Computed values

RuAl (P4/mmm), under -2.4% of biaxial strain in the (001) plane by AM05 -> N(E) within ~0.4 eV of EF 0.706 states/eV per atom
zirconium titanate (No. 12), (100) facet, 12.1 Å thick film by PBEsol -> ⟨dNN⟩ 1.913 Å, film thickness (nucleus to nucleus) 10.58 Å, shortest interatomic contact 1.801 Å
molybdenum mononitride (No. 194), neutral C interstitial (C_{i}), periodic cell with 32 atoms by PBEsol -> N(E) within ~0.4 eV of EF 0.371 states/eV per atom
TiHfNi2O6 (No. 146), Cu replacing Ni (CuNi) (site 2 of 2), 1 in every 8 substituted by PBE -> ΔE_sub 0.64 eV
In2SeS (No. 186), ultrathin sheet, 1-layer by optB88-vdW (remark: doubtful) -> IP 6.52 eV
CuPt-ordered AlGaAs2, Sn replacing As (SnAs) (next to 3 Al and 1 Ga), 1 in every 14 substituted by PBE -> lattice parameter a 4.089 Å, c lattice constant 20.12 Å, average distance from the dopant site to its 4 nearest neighbors 2.624 Å, lattice volume change on a per-atom basis 2.091 %
WSeTe (P63mc) by PBE+D3(BJ) -> lattice parameter a 3.387 Å, c lattice constant 13.24 Å
Nb3TaN4 (No. 44) by PBEsol (remark: without LO-TO splitting) -> ω_max(Γ) 664 cm^-1